formula & space group & case & theory & remark & result \\
\hline
(102) Ru$_{3}$Si surface & P4/mmm, #123 & - & r2SCAN & on (102), next to Ru & barrier to splitting gaseous H2O in r2SCAN 0.28 eV; barrier to splitting adsorbed H2O in r2SCAN 0.77 eV; transition-state energy for splitting H2O in r2SCAN 0.28 eV; energy of H2O's fragments side by side in r2SCAN -0.90 eV \\
(011) HfZrN surface & Pmn2$_{1}$, #31 & - & r2SCAN & on the Zr side of (011), with the saddle 1.12 eV below the gas & barrier to splitting gaseous H2O in r2SCAN 0.00 eV \\
(100) LaNi$_{4}$Pt surface & F$\bar{4}$3m, #216 & - & r2SCAN & on (100), with the saddle 0.77 eV below the gas & barrier to splitting gaseous H2O in r2SCAN 0.00 eV \\
InPt$_{2}$Tb(11-20) & P6$_{3}$/mmc, no. 194 & - & r2SCAN & on (11−20), with the saddle 0.58 eV below the gas & barrier to splitting gaseous H2O in r2SCAN 0.00 eV \\
(131) LaCoGe$_{2}$ surface & Cmcm, #63 & - & r2SCAN & on (131), with the saddle 0.33 eV below the gas & barrier to splitting gaseous H2O in r2SCAN 0.00 eV \\
TaB & Cmcm & (111) surface & r2SCAN & on (111), with the saddle 0.64 eV below the gas & barrier to splitting gaseous H2O in r2SCAN 0.00 eV \\
(010) GdAu surface & Cmcm, #63 & - & r2SCAN & on (010), with the saddle 0.77 eV below the gas & barrier to splitting gaseous H2O in r2SCAN 0.00 eV \\
(010) ZrSi2-type hafnium digermanide surface & - & - & r2SCAN & on (010), O next to Hf, H to Ge and Hf & barrier to splitting gaseous H2O in r2SCAN 0.45 eV; barrier to splitting adsorbed H2O in r2SCAN 0.97 eV; transition-state energy for splitting H2O in r2SCAN 0.448 eV \\
(101) YCoGe surface & Pnma, #62 & - & r2SCAN & on (101), with the saddle 0.64 eV below the gas & barrier to splitting gaseous H2O in r2SCAN 0.00 eV \\
(11$\bar{2}$2) Ta$_{5}$Si$_{3}$N surface & P6$_{3}$/mcm, #193 & - & r2SCAN & on (11−22), with the saddle 0.57 eV below the gas & barrier to splitting gaseous H2O in r2SCAN 0.00 eV \\
(010) Mn$_{5}$Ga surface & Cmmm, #65 & - & r2SCAN & on the Mn side of (010), with the saddle 0.25 eV below the gas & barrier to splitting gaseous H2O in r2SCAN 0.00 eV \\
(01$\bar{1}$) Ti$_{2}$Ta$_{3}$W surface & P$\bar{1}$, #2 & - & r2SCAN & on (01−1), with the saddle 0.68 eV below the gas & barrier to splitting gaseous H2O in r2SCAN 0.00 eV \\
(001) ScZr$_{4}$N$_{5}$ surface & I4/m, #87 & - & r2SCAN & on (001), with the saddle 0.48 eV below the gas & barrier to splitting gaseous H2O in r2SCAN 0.00 eV \\
Hf5MoSi4 & P4/m & (121) surface & r2SCAN & on (121), with the saddle 1.12 eV below the gas & barrier to splitting gaseous H2O in r2SCAN 0.00 eV \\
(101) LiZn$_{12}$ surface & I4/mmm, #139 & - & r2SCAN & on the LiZn4 side of (101), with the saddle 0.21 eV below the gas & barrier to splitting gaseous H2O in r2SCAN 0.00 eV \\
(111) TaWB surface & Cmcm, #63 & - & r2SCAN & on (111), with the saddle 0.44 eV below the gas & barrier to splitting gaseous H2O in r2SCAN 0.00 eV \\
(310) Ta$_{4}$Ru surface & I4/m, #87 & - & r2SCAN & on (310), with the saddle 0.55 eV below the gas & barrier to splitting gaseous H2O in r2SCAN 0.00 eV \\
(001) MgHf surface & P4/nmm, #129 & - & r2SCAN & on (001), with the saddle 0.26 eV below the gas & barrier to splitting gaseous H2O in r2SCAN 0.00 eV \\
LaNi2In & Pmma & (001) surface & r2SCAN & on (001), with the saddle 0.12 eV below the gas & barrier to splitting gaseous H2O in r2SCAN 0.00 eV \\
NbSn & Pnma & (101) surface & r2SCAN & on (101), with the saddle 0.24 eV below the gas & barrier to splitting gaseous H2O in r2SCAN 0.00 eV \\
(112) Pt$_{6}$AlSn surface & P4/mmm, #123 & - & r2SCAN & on (112), with the saddle 0.13 eV below the gas & barrier to splitting gaseous H2O in r2SCAN 0.00 eV \\
(310) YZr$_{4}$N$_{4}$ surface & I4/m, #87 & - & r2SCAN & on (310), with the saddle 0.51 eV below the gas & barrier to splitting gaseous H2O in r2SCAN 0.00 eV \\
(11$\bar{2}$0) Sc$_{3}$Cu$_{2}$Ga surface & P$\bar{3}$m1, #164 & - & r2SCAN & on (11−20), with the saddle 1.13 eV below the gas & barrier to splitting gaseous H2O in r2SCAN 0.00 eV \\
(111) Li$_{3}$Cu$_{13}$ surface & Amm2, #38 & - & r2SCAN & on the LiCu3 side of (111), with the saddle 0.50 eV below the gas & barrier to splitting gaseous H2O in r2SCAN 0.00 eV \\
(111) TiTaSi surface & Fmmm, #69 & - & r2SCAN & on (111), with the saddle 0.85 eV below the gas & barrier to splitting gaseous H2O in r2SCAN 0.00 eV \\
(110) Cu15Si4-type Li$_{15}$Ge$_{4}$ surface & - & - & r2SCAN & on the second side of (110), with the saddle 1.07 eV below the gas & barrier to splitting gaseous H2O in r2SCAN 0.00 eV \\
(010) Y$_{2}$NiIn$_{2}$Sn$_{4}$ surface & Cmmm, #65 & - & r2SCAN & on the Y side of (010), with the saddle 0.15 eV below the gas & barrier to splitting gaseous H2O in r2SCAN 0.00 eV \\
MgHf3N4 & Cmmm & (100) surface & r2SCAN & on the MgHfN2 side of (100), with the saddle 0.62 eV below the gas & barrier to splitting gaseous H2O in r2SCAN 0.00 eV \\
(131) LuIn$_{2}$ surface & Cmmm, #65 & - & r2SCAN & on (131), with the saddle 0.43 eV below the gas & barrier to splitting gaseous H2O in r2SCAN 0.00 eV \\
(101) ordered Hf$_{0.5}$Ti$_{2.5}$C$_{2}$ surface & C2/m, #12 & - & the study of a molecule's splitting in DFT (r2SCAN, on a path from the gas that only a learned potential relaxed) & on (101) & barrier to splitting gaseous H2O in r2SCAN 0.00 eV \\
(102) MgGa$_{2}$SiAs$_{4}$ surface & I$\bar{4}$2m, #121 & - & r2SCAN & on (102), with the saddle 0.46 eV below the gas & barrier to splitting gaseous H2O in r2SCAN 0.00 eV \\
(10$\bar{1}$0) HfMo$_{2}$ surface & P6$_{3}$/mmc, #194 & - & r2SCAN & on the Hf2Mo3 side of (10−10), with the saddle 0.83 eV below the gas & barrier to splitting gaseous H2O in r2SCAN 0.00 eV \\